First-principles data

Tl2ZnF4 (space group No. 139), (100) facet, 4.1 Å slab; r²SCAN; ionization potential (IP): 6.76 eV